First-principles data

BeSiSe3 [Cm], non-spin-polarized
functional: r2SCAN+rVV10
cell volume per atom: 21.4 A^3/atom

NO2W2F13 [P-1]
functional: r2SCAN+rVV10
cell volume per atom: 13.0 A^3/atom

Cu2HgSnTe4 [I-42m]
functional: DFT-r2SCAN
cell volume per atom: 30.3 A^3/atom

LaTh3C2As2 [R-3m]
functional: DFT-PBEsol
cell volume per atom: 22.7 A^3/atom